{"formula": "alpha-GaN", "case": "Ga-site Mg adjacent to Ga-site Fe (Mg_Ga–Fe_Ga), charge -1, spin 5/2, about Cs symmetry, nucleus: Ga with 4 N at 1.91 to 1.96 Å, 3.16 Å from the atom with the most spin, mean of 2 alike", "xc": "HSE06 hybrid DFT", "remark": "the isotropic part lacks core polarization", "Fermi contact term for ⁶⁹Ga [MHz]": 8.51, "⁶⁹Ga anisotropic hyperfine parameter b (A∥ = a + 2b) [MHz]": 1.35}
{"formula": "β-Ga2O3", "case": "O-site C (C_O), charge -1, spin 1/2, on the O site with 3 Ga at a mean 1.87 Å, about Cs symmetry, nucleus: Ga with 1 C at 1.90 Å and 5 O at 1.97 to 2.24 Å, 1.9 Å from the atom with the most spin", "xc": "DD-PBE0 on HSE06 geometries", "remark": "the isotropic part lacks core polarization", "Fermi contact term for ⁶⁹Ga [MHz]": -222, "⁶⁹Ga anisotropic hyperfine parameter b (A∥ = a + 2b) [MHz]": 6.54}